{"formula": "monoclinic ordered Mg0.2Cd0.4Zn0.4O", "sg": "C2/m", "case": "under uniaxial strain of -2.25% in the [100] direction, other dimensions fixed", "xc": "MACE-MPA-0 (machine-learned potential)", "energy relative to the unstrained cell [meV/atom]": 4.171, "uniaxial stress, positive in tension [GPa]": -5.329}